{"formula": "amorphous Al2O3 with 7.2 OH groups/nm²", "case": "F atom (in a molecule with no bond to the surface; bonded to C; F-C 1.35 Å; one of 2 alike) of intact adsorbed hexafluorobutadiene, adsorption density 0.90 nm⁻²", "xc": "r2SCAN ΔSCF on r2SCAN+rVV10 geometries", "remark": "its lab check passed, but had no case like this; one small patch, and a learned potential made the glass; the surface is metastable, as it has a lower form", "F 1s binding energy (referenced to the vacuum level of the adsorbate-free surface, calibrated to one measured line) [eV]": 692.46}
{"formula": "hydroxylated m-HfO2(-111) with 2.3 terminal OH, 2.3 bridging OH and 2.3 H2O per nm²", "case": "F atom (bonded to Mo; one of 2 alike) of intact adsorbed MoF6, adsorption density 0.76 nm⁻²", "xc": "r2SCAN ΔSCF on r2SCAN+rVV10 geometries", "remark": "its lab check passed, but had no case like this; a bond of the surface opens; less sure, as electrons probably drifted into a level that the hole pulls down", "F 1s binding energy (referenced to the vacuum level of the adsorbate-free surface, calibrated to one measured line) [eV]": 689.63}